Simulation summary

Within DFT (r2SCAN), P$_2$RhRuSr (I$\bar{4}$m2) is found to have a Sr 4d partial density of states at the Fermi level per eV per Sr atom of 0.34, a Ru 4d partial density of states at the Fermi level per eV per Ru atom of 0.34, a Rh 4d partial density of states at the Fermi level per eV per Rh atom of 0.21 and a P 3p partial density of states at the Fermi level per eV per P atom of 0.21.